Simulation summary

With EAM (force field), we obtain for L11 CuPt (uniaxial strain ∥ [0001]: +4.5%, transverse dimensions constant) an energy relative to the unstrained structure of 21.43 meV/atom and a longitudinal stress in uniaxial tension (+) or compression (−) of 11.71 GPa.
With DFT-PBEsol, we obtain for Mg$_2$BaSb$_2$ (P$\bar{3}$m1, trigonal) (+1.6% biaxial strain in (0001), no Poisson relaxation) an energy relative to the unstrained structure of 4.702 meV/atom and an avg. in-plane stress (+ = tension) of 1.458 GPa.
Calculations on B3 zinc monoxide (+2.4% strain applied along the [110] axis) with PET-MAD-S 1.6 (machine-learned potential) yield an energy relative to the unstrained structure of 2.079 meV/atom and a longitudinal stress in uniaxial tension (+) or compression (−) of 2.409 GPa.
With PET-OMAD-S (machine-learned potential), we obtain for ω-titanium (+1% strain applied along the [1$\bar{1}$00] axis) an energy relative to the unstrained structure of 0.774 meV/atom and a longitudinal stress in uniaxial tension (+) or compression (−) of 1.546 GPa.
Calculations on AuCu3-type In$_3$Y ((001) biaxial strain, ε = +0.5%) with PET-MAD-S 1.6 (machine-learned potential) yield an energy relative to the unstrained structure of 0.308 meV/atom and an avg. in-plane stress (+ = tension) of 0.400 GPa.
Calculations on magnesite (magnesium carbonate) (R$\bar{3}$c, rhombohedral) ((10$\bar{1}$0) biaxial strain, ε = -0.8%) with DFT-PBEsol yield an energy relative to the unstrained structure of 1.029 meV/atom and an avg. in-plane stress (+ = tension) of -1.804 GPa.
Calculations on trinickel silicide (Ni$_3$Si) (Pm$\bar{3}$m, cubic) (-1.6% strain applied along the [110] axis) with PET-OMat-S (machine-learned potential) yield an energy relative to the unstrained structure of 2.688 meV/atom and a longitudinal stress in uniaxial tension (+) or compression (−) of -5.136 GPa.
Calculations on BaAlGeH (P3m1) (-1% biaxial strain in the (0001) plane) with CHGNet 0.3.0+D3(BJ) (machine-learned potential) yield an energy relative to the unstrained structure of 1.234 meV/atom and an avg. in-plane stress (+ = tension) of -0.891 GPa.
With DFT-PBEsol, we obtain for antifluorite Li2Se (Fm-3m) (-2% biaxial strain in the (111) plane) an energy relative to the unstrained structure of 4.143 meV/atom and an avg. in-plane stress (+ = tension) of -1.796 GPa.
Calculations on rhombohedral germanium(II) telluride ((0001) biaxial strain, ε = -2.4%) with DFT-r2SCAN yield an energy relative to the unstrained structure of 9.685 meV/atom and an avg. in-plane stress (+ = tension) of -2.300 GPa.
Calculations on TiSiC2 (P3m1) (+1.5% uniaxial strain along [11-20]) with DFT-r2SCAN yield an energy relative to the unstrained structure of 2.111 meV/atom and a longitudinal stress in uniaxial tension (+) or compression (−) of 3.955 GPa.
Calculations on zinc silicon nitride (ZnSiN$_2$) (P3m1, trigonal) ((10$\bar{1}$0) biaxial strain, ε = +1%) with PET-OMAD-S (machine-learned potential) yield an energy relative to the unstrained structure of 2.404 meV/atom and an avg. in-plane stress (+ = tension) of 3.551 GPa.